Calculated properties

[r²SCAN] cubic Zr6Zn23As (Fm-3m, cubic): wavelength of the reflectance dip = 420 nm, reflectance at the dip minimum = 50 %
[r2SCAN+rVV10] La3Sb2As (Immm): wavelength of the reflectance dip = 580 nm, reflectance at the dip minimum = 34 %
[r²SCAN] Sr3Ni3Cu (Cmcm): wavelength of the reflectance dip = 510 nm, reflectance at the dip minimum = 47 %
[r2SCAN+rVV10] monoclinic AuAlSe2 (P2_1/m, monoclinic): wavelength of the reflectance dip = 520 nm, reflectance at the dip minimum = 18 %
[r²SCAN] orthorhombic TiNi2Cu2 (Immm, orthorhombic): wavelength of the reflectance dip = 600 nm, reflectance at the dip minimum = 54 %
[r²SCAN] CoNiGa2 (Cmcm): wavelength of the reflectance dip = 600 nm, reflectance at the dip minimum = 41 %
[r²SCAN] La2IrAgZn (P21/m): wavelength of the reflectance dip = 460 nm, reflectance at the dip minimum = 46 %
[r²SCAN] CaNiAl2 (Cmcm): wavelength of the reflectance dip = 550 nm, reflectance at the dip minimum = 44 %
[r²SCAN] orthorhombic Sr2Sn3 (Immm, orthorhombic): wavelength of the reflectance dip = 630 nm, reflectance at the dip minimum = 46 %
[r²SCAN] hexagonal Nb3SnB2 (P6_3/mmc, hexagonal): wavelength of the reflectance dip = 450 nm, reflectance at the dip minimum = 46 %
[r²SCAN] cubic Nb6GaSb (Pm-3, cubic): wavelength of the reflectance dip = 520 nm, reflectance at the dip minimum = 53 %
[r²SCAN] tetragonal UPTe (I4/mmm, tetragonal): wavelength of the reflectance dip = 580 nm, reflectance at the dip minimum = 40 %